Computed values

According to ωB97M-V//ωB97X-D3(BJ), gaseous SO2F2 (name: sulfuryl fluoride) has a O 2p share of the orbital emptied by vertical ionization of 91 %, a F 2p share of the orbital emptied by vertical ionization of 7 % and a root-mean-square radius of the orbital emptied by vertical ionization of 1.5 Å.

According to ωB97M-V//ωB97X-D3(BJ), gaseous Sn(OAc)2 (name: bis(acetato)tin) has a O 2p share of the orbital emptied by vertical ionization of 34 %, a Sn 5s share of the orbital emptied by vertical ionization of 32 %, a Sn 5p share of the orbital emptied by vertical ionization of 24 %, a C 2p share of the orbital emptied by vertical ionization of 5 % and a root-mean-square radius of the orbital emptied by vertical ionization of 2.1 Å.

At the ωB97M-V//ωB97X-D3(BJ) level, gaseous HfCl3(OMe) (name: trichloro(methoxo)hafnium) shows a O 2p share of the orbital emptied by vertical ionization of 48 %, a Cl 3p share of the orbital emptied by vertical ionization of 35 %, a H 1s share of the orbital emptied by vertical ionization of 10 %, a C 2p share of the orbital emptied by vertical ionization of 6 % and a root-mean-square radius of the orbital emptied by vertical ionization of 2.2 Å.

At the ωB97M-V//ωB97X-D3(BJ) level, gaseous GeF4(OH2) (name: aquatetrafluorogermanium) shows a O 2p share of the orbital emptied by vertical ionization of 58 %, a F 2p share of the orbital emptied by vertical ionization of 41 % and a root-mean-square radius of the orbital emptied by vertical ionization of 1.7 Å.

According to ωB97M-V//ωB97X-D3(BJ), gaseous InCl2(OtBu) (name: (tert-butoxo)dichloroindium) has a O 2p share of the orbital emptied by vertical ionization of 68 %, a C 2p share of the orbital emptied by vertical ionization of 20 % and a root-mean-square radius of the orbital emptied by vertical ionization of 1.5 Å.

At the ωB97M-V//ωB97X-D3(BJ) level, gaseous SnMe3(OiPr) (name: isopropoxotrimethyltin) shows a O 2p share of the orbital emptied by vertical ionization of 65 %, a C 2p share of the orbital emptied by vertical ionization of 23 %, a H 1s share of the orbital emptied by vertical ionization of 8 % and a root-mean-square radius of the orbital emptied by vertical ionization of 1.8 Å.

At the ωB97M-V//ωB97X-D3(BJ) level, gaseous ZrCl3(OEt) (name: trichloro(ethoxo)zirconium) shows a O 2p share of the orbital emptied by vertical ionization of 48 %, a Cl 3p share of the orbital emptied by vertical ionization of 25 %, a H 1s share of the orbital emptied by vertical ionization of 15 %, a C 2p share of the orbital emptied by vertical ionization of 9 % and a root-mean-square radius of the orbital emptied by vertical ionization of 2.2 Å.

According to ωB97M-V//ωB97X-D3(BJ), gaseous GaF(OH)2 (name: fluorodihydroxogallium) has a O 2p share of the orbital emptied by vertical ionization of 99 % and a root-mean-square radius of the orbital emptied by vertical ionization of 1.8 Å.

According to ωB97M-V//ωB97X-D3(BJ), gaseous BrO2 (name: bromine dioxide) (remark: spin-contaminated) has a O 2p share of the orbital emptied by vertical ionization of 70 %, a Br 4p share of the orbital emptied by vertical ionization of 28 % and a root-mean-square radius of the orbital emptied by vertical ionization of 1.4 Å.

According to ωB97M-V//ωB97X-D3(BJ), gaseous InOBr (name: bromooxoindium) has a O 2p share of the orbital emptied by vertical ionization of 89 %, a In 5p share of the orbital emptied by vertical ionization of 7 % and a root-mean-square radius of the orbital emptied by vertical ionization of 1.1 Å.

At the ωB97M-V//ωB97X-D3(BJ) level, gaseous TeOBr2 (name: dibromooxotellurium) shows a O 2p share of the orbital emptied by vertical ionization of 65 %, a Br 4p share of the orbital emptied by vertical ionization of 22 %, a Te 5s share of the orbital emptied by vertical ionization of 6 %, a Te 5p share of the orbital emptied by vertical ionization of 6 % and a root-mean-square radius of the orbital emptied by vertical ionization of 1.9 Å.

At the ωB97M-V//ωB97X-D3(BJ) level, gaseous SiOClBr (name: bromochlorooxosilicon) shows a O 2p share of the orbital emptied by vertical ionization of 80 %, a Br 4p share of the orbital emptied by vertical ionization of 10 %, a Cl 3p share of the orbital emptied by vertical ionization of 5 % and a root-mean-square radius of the orbital emptied by vertical ionization of 1.5 Å.

According to ωB97M-V//ωB97X-D3(BJ), gaseous MePO3H2 (name: methylphosphonic acid) has a O 2p share of the orbital emptied by vertical ionization of 82 %, a C 2p share of the orbital emptied by vertical ionization of 10 % and a root-mean-square radius of the orbital emptied by vertical ionization of 1.4 Å.

At the ωB97M-V//ωB97X-D3(BJ) level, gaseous Zn(OtBu)2 (name: bis(tert-butoxo)zinc) shows a O 2p share of the orbital emptied by vertical ionization of 73 %, a C 2p share of the orbital emptied by vertical ionization of 18 % and a root-mean-square radius of the orbital emptied by vertical ionization of 1.5 Å.

At the ωB97M-V//ωB97X-D3(BJ) level, gaseous Zr(NCO)(OMe)3 (name: (isocyanato)trimethoxozirconium) shows a O 2p share of the orbital emptied by vertical ionization of 47 %, a N 2p share of the orbital emptied by vertical ionization of 44 % and a root-mean-square radius of the orbital emptied by vertical ionization of 2.4 Å.

According to ωB97M-V//ωB97X-D3(BJ), gaseous YO(OH) (name: hydroxooxoyttrium) has a O 2p share of the orbital emptied by vertical ionization of 84 %, a Y 4d share of the orbital emptied by vertical ionization of 4 %, a share of the orbital emptied by vertical ionization that lies outside the free atoms' occupied shells of 7 % and a root-mean-square radius of the orbital emptied by vertical ionization of 1.3 Å.